Simulation summary

Q: What does r2SCAN give for La2YScO6 (P3m1)?
A: The hole mass (harmonic mean over directions) is 4.211 m_e.

Q: What does GFN1-xTB (tight binding) give for WMo₃Se₈ (Imm2) (+0.8% equibiaxial strain in (010)) (remark: doubtful)?
A: The hole mass (harmonic mean over directions) is 1.298 m_e.

Task: estimate the r2SCAN result for α-tellurium dioxide (uniaxially strained by -3.6% along [110]).
Answer: hole mass (harmonic mean over directions) 1.647 m_e, energy relative to the unstrained cell 7.798 meV/atom and uniaxial stress, positive in tension -4.540 GPa

Task: estimate the LDA result for SiCN₂H₅BrCl₂ (Pmm2) (P = 1 GPa).
Answer: hole mass (harmonic mean over directions) 0.186 m_e

Task: estimate the PBE+D3 result for cubic perovskite cesium cadmium fluoride (Pm-3m) (uniaxially strained by +1.2% along [001]) (remark: doubtful).
Answer: hole mass (harmonic mean over directions) 1.134 m_e

Q: What does rVV10 give for GaB₃N₂P₂ (Pmm2) (P = 8 GPa) (remark: doubtful)?
A: The hole mass (harmonic mean over directions) is 0.288 m_e.

Task: estimate the mBJ result for Sc₂Al₃B₃N₈ (Pm) (P = 2 GPa).
Answer: hole mass (harmonic mean over directions) 1.425 m_e

Q: What does PBEsol give for cadmium metastannate (C2/m) (-2.4% equibiaxial strain in (001)) (remark: doubtful)?
A: The hole mass (harmonic mean over directions) is 3.617 m_e.